When an ordered monolayer of the phosphonic acid C8H19O3P (R-PO(OH)2 → RPO3H* + ½ H2, R = octyl) on bare Rh(111) is calculated with r2SCAN+rVV10 on rev-vdW-DF2 geometries (remark: not checked against measurements; a small difference, which magnifies errors), the reaction energy per added molecule (on going from 3.22 to 4.02 per nm², negative if favourable) is -2.5 eV and the reaction energy per added molecule (on going from 4.02 to 4.60 per nm², negative if favourable) is -2.0 eV. We ran PBEsol on Ge randomly substituted for Ru in Ru (#194) (c = 6.2/100 per lattice site) and found that its shortest distance from Ge to the nearest Ge is 2.81 Å, its shortest distance from Ge to the nearest Ru is 2.56 Å and its shortest distance from Ru to the nearest Ru is 2.57 Å. We ran r2SCAN + harmonic transition-state theory on the •Si≡Si3 defect near the Al2O3/Si(001) interface (0.9 Å into the Si from interface 1, the upper (001) face of Si against Al2O3, total charge 0, reaction: Si-H + NH3 → Si-NH2 + H2) (remark: one path at one site in one model; an end point may not be fully relaxed; more than one step, with one saddle converged; only H's modes are counted; no tunnelling; not checked against measurements) and found that its kinetic isotope effect on the reverse rate, hydrogen over deuterium (at 125 °C) is 2.2 and its kinetic isotope effect on the reverse rate, hydrogen over deuterium (at 400 °C) is 2.1. When an ordered monolayer of the alkyne C10H18 (Si-H* + R-C≡CH → Si-CH=CHR*, R = octyl) on H-terminated Si(110) (one H per surface Si atom) (molecules packed at 4.79 per nm², 2 to a cell) is calculated with BEEF-vdW on rev-vdW-DF2 geometries (remark: this kind of calculation missed its lab check; such changes were mostly too negative), the change in work function on coating (the step in the vacuum level, with no band bending) is -1.08 eV. When the reaction Si-O + H2S → Si-SH + H-O of one molecule with one Si-O bond in Si2N2O in the amorphous state (for one representative 1.64 Å Si–O bond, attacked Si coordinated by 1 O and 3 N, leaving O by 2 Si, Si–O–Si angle 114°) is calculated with transition-state theory on r2SCAN+rVV10 (remark: not checked against measurements; a learned potential made the glass; other bonds change too; the highest of 2 saddles; the attacked bond doesn't fully break; no tunnelling or back reaction), the log10 of the rate per bond in s⁻¹ (in equilibrium with the gas at 1 bar, 400 °C) is -22.8 and the log10 of the rate per bond in s⁻¹ (in equilibrium with the gas at 1 bar, 900 °C) is -11.1. When chlorine transfer to the surface (Si2Cl6* → SiCl2SiCl3* + Cl*) on Si-terminated Mo3Si(110) with an initial Si adatom density of 8.9 nm⁻² (periodic surface cell of 1.35 square nanometres) is calculated with r2SCAN+rVV10//rev-vdW-DF2 (remark: the same calculation in rev-vdW-DF2 missed its lab check on clean surfaces' barriers; the saddle is mainly another motion than the bond's breaking), the activation barrier from the adsorbed reactant is 0.60 eV and the energy of the transition state relative to the gas-phase reactant is -0.02 eV. When nitrogen in an interstitial position next to an yttrium vacancy defect in Al-Y compound Al3Y (#194) is calculated with RPBE + defect scattering theory (remark: not checked against measurements; only metastable, as the same atoms are lower as a pair), the residual resistivity in the dilute limit (averaged over directions) is 58.0 μΩ cm per at.%. When the reaction Ru(EtCp)2(g) + AlH3(N(CH3)3)(g) → RuAl(s) + 23/18 EtCpH(g) + 1/18 N(CH3)3(g) + 17/18 CH3NCH2(g) + 3 C2H4(g) (EtCpH: 1-ethylcyclopentadiene) is calculated with optB88-vdW//rev-vdW-DF2 (remark: this method missed its lab check, putting depositions too far uphill), the electronic reaction energy is 1.22 eV, the reaction free energy with each gas at 1 bar (200 °C) is -1.59 eV, the reaction free energy with each gas at 1 bar (300 °C) is -2.16 eV and the reaction free energy with each gas at 1 bar (400 °C) is -2.72 eV. When the reaction Al(CH3)2(Cp)* → Al(CH3)2* + (Cp)* on Al-terminated NiAl(100) is calculated with optB88-vdW//rev-vdW-DF2 (remark: this method puts whole depositions too far uphill; an adsorbate's ring lies on the surface, and has nearly left its metal), the reaction energy (each species adsorbed separately) is -0.51 eV. When V_Ga near the interface of pseudomorphic Al0.25Ga0.75N on GaN(0001) (interface 1: Ga-polar GaN(0001) against Al0.25Ga0.75N, site 1.0 Å into GaN with 4 N neighbours) is calculated with HSE06 (remark: one site in one model; a broken-symmetry spin state), the net spin moment (charge state +1) is 0.00 μB, the shortest distance across the vacancy, N-N (charge state +1) is 3.57 Å and the largest Hirshfeld spin of one atom, on N (charge state +1) is 0.76 μB. When the etch step (*Ge)GeF3 + Br(g) → *Ge• + GeBrF3(g) (Br• breaking the last Ge-Ge back bond; once the site has reacted with 2 F2) on Ge(110) with one F on each top Ge atom (in-plane supercell area: 1.36 nm2) is calculated with r2SCAN+rVV10 (remark: not checked against measurements; other bonds change too; without the halogen atom's spin-orbit coupling), the reaction energy (from the separated reactants to the separated products) is -1.43 eV and the reaction energy (from the separated reactants to the adsorbed products, before desorption) is -2.07 eV. We ran HSE06 on an N vacancy with added 2 H near the interface of Al2SiO5 on GaN(0001) (1.5 Å into the GaN from interface 1, the Ga face, (0001), of GaN against Al2SiO5) (remark: one site in one model; its depth differs with its charge; this method missed its lab check) and found that its isotropic Ga-69 hyperfine coupling of the atom with the most spin (charge state 0) is 2313.5 MHz. When the •Ge≡Ge3 defect near the GeO2/Ge(001) interface (0.9 Å into the Ge from interface 1, total charge 0, reaction: Ge• + HCl → Ge-Cl + H) is calculated with r²SCAN (remark: one path at one site in one model; an end point may not be fully relaxed; may include a change elsewhere in the stack; not checked against measurements), the energy of the initial state relative to the neutral dangling bond alone and HCl in the gas is 0.39 eV, the energy of the transition state relative to the neutral dangling bond alone and HCl in the gas is 1.87 eV, the energy of the final state relative to the neutral dangling bond alone and HCl in the gas is 1.62 eV and the reaction energy from separated reactants to separated products is 1.70 eV. When substitutional Mn on the Si site at the CSL interface of B20-type CoSi(001) against O-terminated α-quartz SiO2(0001) (1 solute per 1.54 nm², 8:7 surface unit cell match, twist angle 0°, SiO2 strain 2.9% and 1.8%) is calculated with r²SCAN (remark: not checked against measurements; an idealized interface, with no sites tried inside the SiO2; the partner has distorted; r2SCAN probably overstates its magnetism; the host has moments that may be an artifact; the interface was relaxed in a higher electronic state), the segregation energy from a substitutional site in bulk CoSi (negative if bound) (most stable site) is -1.38 eV. When P42/nmc tetragonal ZrO2, Ca on 6.25% of cation sites, compensating O vacancies on 3.12% of O sites (on a (111) polar-phase template at 0% epitaxial strain, in its own energetically favored orientation, one Zr30Ca2O62 quasirandom configuration) is calculated with r2SCAN+rVV10, the volume per cation site is 33.81 Å³ and the mean in-plane stress (positive if tensile) is 0.9 GPa. When F-43m GaSb containing 5.5×10²⁰ cm⁻³ of C_Sb defects (3.12% of Sb sites) (periodic doping, neutral charge state, lattice vectors held at pristine r2SCAN+rVV10 values, SOC off) is calculated with r²SCAN (remark: the same calculation in HSE06 missed its lab check), the rise of the absorption edge (undoped host with as many holes in rigid bands) is 0.487 eV, the optical effective mass (undoped host with as many holes in rigid bands) is 0.320 m_e and the unscreened plasma energy (undoped host with as many holes in rigid bands) is 1.54 eV. When an O atom (neighbours Ga at 1.84 Å (which has 4 O), Ga at 1.86 Å (4 O), Ga at 2.00 Å (4 O); 3.69 Å from the defect) at interstitial H (charge -1; as H on metal; nearest metals Ga at 1.7 Å, Zn at 1.8 Å, Ga at 2.7 Å, Ga at 3.1 Å and In at 3.2 Å) in amorphous mixed oxide of indium, gallium and zinc in the atomic proportions 2:3:1 is calculated with r²SCAN (remark: not checked against measurements; a learned potential made the glass; usually not the lowest form at this charge; without the cell's charged background, about 0.2 eV higher per unit of positive charge; with the core hole its sign may differ), the initial-state O 1s binding-energy shift (relative to its element's mean in the defect-free film) is 0.46 eV and the initial-state O 1s binding-energy shift (relative to the same atom without the defect) is -0.28 eV. When the splitting of surface-bound HI into hydrogen and iodine adatoms on the (110) face of molybdenum already carrying 2.9 (CH3)3CN per square nanometer (periodic surface cell of 1.75 square nanometres) is calculated with optB88-vdW//rev-vdW-DF2 (remark: the same calculation in rev-vdW-DF2 missed its lab check on clean surfaces' barriers; any barrier to entering the layer is left out; the saddle is mainly another motion than the bond's breaking), the energy of the transition state relative to the gas-phase reactant is -0.53 eV. We ran HSE06 on r2SCAN geometries on an O atom (bonded to 2 Ga and 1 Zn; 3.12 Å from the defect) at interstitial H (charge -1; as H on metal; nearest metals Zn at 1.7 Å, Ga at 1.7 Å, Zn at 2.6 Å, Ga at 3.2 Å and In at 3.3 Å) in amorphous In-Ga-Zn oxide (In:Ga:Zn = 1:1:2) (remark: such values missed their lab check; a learned potential made the glass; usually not the lowest form at this charge; includes a lasting rearrangement of the glass; the sign means little, as η is near 1) and found that its quadrupole coupling C_Q of ¹⁷O is 3.14 MHz. When one impact of a neutral 25 eV Ar atom on amorphous SiO2 with 4.1 Si-CH3 per nm² (normal incidence, b = 1.54 Å and 1.40 Å to O atoms at 3.2 Å and 5.8 Å below the top respectively, Ts = 0 K, depth counted from the highest atom of the host, positive below) is calculated with r2SCAN molecular dynamics (remark: the total energy wasn't well conserved; one trajectory, not a mean; a learned potential made the glass), the kinetic energy of the slab (at 465.2 fs) is 3.79 eV and the kinetic energy of the slab (at 505.7 fs) is 3.69 eV. When In-site Fe near the a-HfO2/a-In2O3 interface (distance from interface 1 into the amorphous In2O3: 3.0 Å) is calculated with HISS (remark: one site in one model; the glass itself may hold the carrier; includes a wider rearrangement of the stack; involves a charge at which the stack's own anions bond to each other), the transition level above valence band of amorphous In2O3 (+3/+1) is 2.02 eV and the transition level above valence band of amorphous In2O3 (+2/0) is 2.02 eV. We ran PBE0-D3(BJ)/SMD//B3LYP-D4 on the wet-etch step in which aqueous OH⁻ breaks the Al-N bond of the AlN cluster model AlCl2(H2O)-NHAl(OH)2(H2O) (3 additional explicit water molecules, 1 M etchant, hydrolysis) (remark: this method missed its lab check; the change with temperature is unreliable; the metal has fewer neighbors than in many solids, so may react far more easily than its film; the metal may hold too few waters; ωB97M-V's barriers on metals are below measured ones; forms with a further bridge, which can be much lower, were left out) and found that its log10 of the Eyring rate per bond in s⁻¹ (80 °C, 1 mol/L of etchant) is 7.4. We ran ωB97M-V/C-PCM//B3LYP-D4 on the aqueous cleavage of the Sn-O bond of Sn(OH)3-OSn(OH)2CH3 (a cluster model of a tin-oxo resist) by H2O2 (keeping its O-O bond) (explicit solvation by 3 further H2O, 1 mol dm⁻³ etchant, mechanism in which the metal first coordinates the new ligand) (remark: this method missed its lab check; the metal has fewer neighbors than in many solids, so may react far more easily than its film; the metal may hold too few waters; ωB97M-V's barriers on metals are below measured ones; forms with a further bridge, which can be much lower, were left out) and found that its Gibbs energy barrier at 25 °C (largest rise from the reactants or any minimum reached first) is 44.3 kJ/mol and its log10 of the Eyring rate per bond in s⁻¹ (25 °C, 1 mol/L of etchant) is 5.0. We ran DD-PBE0 on H interstitial defect in amorphous SnO2 (mean over samples, EF = E_CBM, vs. ½H2) (remark: a learned potential made the glass; not checked against measurements) and found that its formation energy at the most stable site (charge +1) is -1.54 eV and its formation energy at the most stable site (charge -1, counting only the hydride at -1) is 0.35 eV.